- alpha-Al2O3, C-on-O substitution, net magnetization 1 μB (q = +1), 2 μB (q = 0): r²SCAN (remark: one charge is never the lowest (negative U); a lower electronic state was found; such values missed their lab check) Franck–Condon relaxation energy in charge state +1 after a vertical transition from charge state 0 1.50 eV, Franck–Condon relaxation energy in charge state 0 after a vertical transition from charge state +1 4.77 eV
- gas-phase dissociative electron attachment e⁻ + TiF4(NCMe) → TiF3(NCMe)⁻ (rearranged) + F, NCMe: acetonitrile: r2SCAN-D4//ωB97X-D3(BJ) (remark: not checked against measurements) thermochemical reaction threshold ΔE(0 K) 3.52 eV
- reaction of neutral HF with SiF3-C2H5 in water that breaks the Si-C bond (cluster model of an as-made or post-plasma low-k film), plus 3 explicit H2O, etchant conc. 1 M, proceeding associatively: PBE0-D3(BJ)/SMD//B3LYP-D4 (remark: this method missed its lab check) free energy of the pre-reaction complex with respect to the isolated reactants at 25 °C 31.0 kJ mol⁻¹, Gibbs free energy difference ΔG at 25 °C of transition state 1 (Si-F formation accompanied by H transfer) with respect to the sum of the isolated reactants 42.1 kJ mol⁻¹, G_rel of the intermediate (adduct, 25 °C, separated reactants as reference) 29.3 kJ mol⁻¹, Gibbs energy of the second transition state relative to the separated reactants (Si-O forms, Si-C breaks and 2 H transfers, 25 °C) 134.1 kJ/mol, Gibbs energy ΔG of the post-reactive complex relative to the reactants at infinite separation (25 °C) -64.1 kJ mol⁻¹
- amorphous GaZnO_x (Ga/Zn = 1/1), O atom (bonded to 2 Ga and 1 Zn; 2.70 Å from the defect) at an O vacancy with one H 3.9 Å away (charge -1; as H on metal; the missing O was bonded to 3 Ga; the metals nearest to the vacant site are Ga at 1.3 Å, Ga at 1.5 Å, Zn at 1.8 Å, Zn at 3.2 Å and Zn at 3.3 Å): r²SCAN (remark: such values missed their lab check; a learned potential made the glass; metals trap two of the electrons) C_Q(¹⁷O) 2.87 MHz, EFG asymmetry parameter η 0.54
- a single V adatom on 4H-SiC(0001), with one H on each top Si atom: transition-state theory on PBEsol with r2SCAN+rVV10's prefactor (remark: the same calculation in r2SCAN+rVV10 missed its lab check on barriers) jump rate per path along the easiest diffusion direction at 25 °C 7.3e+06 s⁻¹, jump rate per path along the easiest diffusion direction at 100 °C 1.1e+08 s⁻¹, jump rate per path along the easiest diffusion direction at 250 °C 2.6e+09 s⁻¹, jump rate per path along the easiest diffusion direction at 400 °C 1.5e+10 s⁻¹
- reactant complex of the gas-phase ligand exchange Ti(N(CH3)2)4 + SiH2Cl2 → TiH(N(CH3)2)3 + SiHCl2N(CH3)2, spin multiplicity 1: ωB97M-V//ωB97X-D3(BJ) (remark: not checked against measurements) enthalpy relative to the separated reactants at 298 K -64.1 kJ mol⁻¹
- initially bare ZrN(100), after replacing 1.2 N per nm² by 2 O each, removal of one surface atom as ZrO2(g), 0.84 nm² supercell: RPBE//r2SCAN+rVV10 (remark: not checked against measurements; an upper bound) energy required for removal at the least strongly held site found, any ligands being taken from the surface 6.91 eV
- aqueous SiF3-SiH3 + H3O⁺ reaction (acid hydrolysis of the Si–Si bond in a cluster model of silicon), plus 3 explicit H2O, etchant conc. 1 M, proceeding associatively: ωB97M-V/SMD//B3LYP-D4 (remark: this method missed its lab check; the change with temperature is unreliable; probably too high, as the hydronium must stay beside the bond) free energy of activation ΔG_act (80 °C, max. rise from reactants or any prior minimum) 181.4 kJ mol⁻¹, log10 k (Eyring, per bond, k in s⁻¹, 80 °C, 1 M etchant) -14.0, free energy of activation ΔG_act (160 °C, max. rise from reactants or any prior minimum) 198.3 kJ mol⁻¹, log10 k (Eyring, per bond, k in s⁻¹, 160 °C, 1 M etchant) -11.0
- Si(100)-(2×1) with the dangling bond of each dimer atom saturated by H, band of the C-C stretch of CH bonded to two C and Ru (mixed with the bend of CH bonded to two C and Ru; the 3rd highest in wavenumber of 3 such; 2 modes per cell) at the reacting site after the step Si-H* + Ru(EtCp)(dmpd) → Si-Ru(EtCp)* + Hdmpd (dmpd = 2,4-dimethylpentadienyl), 1.2 nm² surface cell: rev-vdW-DF2 (remark: the product may have lower forms) average length of the stretching bonds 1.444 Å
- silicon–carbon bond scission by the HF2⁻ ion in water for SiC or SiCO modeled as the cluster Si(OH)3-CH2Si(OH)3, plus 3 explicit H2O, etchant conc. 1 M, proceeding associatively: ωB97M-V/SMD//B3LYP-D4 (remark: this method missed its lab check; the change with temperature is unreliable) free energy of activation ΔG_act (80 °C, max. rise from reactants or any prior minimum) 150.9 kJ mol⁻¹, log10 k (Eyring, per bond, k in s⁻¹, 80 °C, 1 M etchant) -9.5
- normal-density SiO2 continuous random network generated by bond switching, reaction Si-O + HBr → Si-Br + H-O of one molecule with one Si-O bond, Si–O site (1.63 Å, chosen for a low product energy), transition state: attacked Si bonded to 4 O, leaving O to 2 Si, angle 133° relative to the bond: r2SCAN+rVV10 (remark: the glass is a bond-switching model) q_Bader(attacked Si) 3.17 e, Bader charge of the leaving oxygen -1.54 e, q_Bader(Br of the molecule) -0.63 e, AIM charge on the hydrogen atom being transferred 0.62 e
- monoclinic Ga2O3, Re-on-Ga substitution, charge +4, on the Ga site with 4 O at 1.84 to 1.87 Å, atom: Ga with 6 O at 1.90 to 2.33 Å, 3.7 Å from the defect: r²SCAN ground-state partial charge on gallium from Bader analysis 1.99 e, Δq_Bader(Ga) relative to the pristine bulk -0.01 e
- second intermediate in the aqueous cleavage of the Si-O bond of Si(OSiH3)2(CH3)-OSiH3 (a cluster model of a low-k organosilicate) by water (helped by F⁻), 3 further explicit waters, etchant at 1 mol/L, associative path; at this point: adduct: ωB97M-V/SMD//B3LYP-D4 Wiberg index of the scissile Si–O bond to the leaving group 0.40, IAO atomic charge at the Si centre 1.75 e, IAO charge q(O) of the leaving atom -0.95 e
- one Ag atom adsorbed on the Cu(100) slab with an applied equibiaxial tensile strain of 3%: PBEsol (remark: not checked against measurements) activation energy for adatom hopping along the easiest direction 0.506 eV, Ea for exchange with a surface atom 0.814 eV
- Al3Hf [I4/mmm], freestanding 0.63-nm-diameter nanowire oriented along the [001] direction, tI8 D0₂₂ lattice, 16 atoms per period along the axis, as Al12Hf4: r²SCAN fraction of bulk bonds broken in the ideal cut (bond cutoff 3.33 Å) 44 %, fraction of undercoordinated atoms in the ideal bulk-cut structure 100 %
- CaF2(111), reaction Ca* + 2 F* + CO(g) → Ca vacancy + CaF2(CO)(g) at a top Ca atom (originally bonded to 7 F), 1.52 nm² cell: RPBE//r2SCAN+rVV10 (remark: not checked against measurements) overall reaction energy per removed atom 4.50 eV